Computed values

[SevenNet-0 (machine-learned potential)] Ni3PdPtY [Imma]: lowest optical phonon at the zone centre (negative if imaginary) = 12.50 cm⁻¹
[MACE-MPA-0 (machine-learned potential)] CGe3Ti5 [P63/mcm]: lowest optical phonon at the zone centre (negative if imaginary) = 71.76 cm⁻¹
[SevenNet-0+D3(BJ) (machine-learned potential)] ordered BiSe1.5S0.5 [Cm]: lowest optical phonon at the zone centre (negative if imaginary) = 22.42 cm⁻¹
[PET-OMat-S (machine-learned potential)] MoAlGe [I4mm]: lowest optical phonon at the zone centre (negative if imaginary) = 195.9 cm⁻¹
[PBEsol] strontium thioaluminate [I422]: lowest optical phonon at the zone centre (negative if imaginary) = 60.92 cm⁻¹
[PET-MAD-S 1.6 (machine-learned potential)] As3Ca3Mg6NSb2 [P31m]: lowest optical phonon at the zone centre (negative if imaginary) = 93.78 cm⁻¹
[SevenNet-l3i5 (machine-learned potential)] Yb2NiPdSb2 [P-4m2]: lowest optical phonon at the zone centre (negative if imaginary) = 45.61 cm⁻¹
[MACE-MPA-0 (machine-learned potential)] Co5Cr [Cmmm]: lowest optical phonon at the zone centre (negative if imaginary) = 150.6 cm⁻¹